Calculated properties

initially bare β-Si3N4(10-10), after adsorbing 4.5 H per nm², 1.32 nm² cell / r2SCAN+rVV10 (remark: a rebuilt layer, which a real surface needn't reach; from a provisional projection) / mean H-Si ICOHP (added H bonded to 1 Si) -6.32 eV / mean H-Si bond order ICOBI (added H bonded to 1 Si) 0.85